## Co₂RbSe₂ (space group I4/mmm, tetragonal), tellurium substituting for selenium, 1 in 10
r2SCAN results
remark: doubtful: it relaxed to a cell whose proportions differ from the given one's by over 8%
energy of substitution: 0.65 eV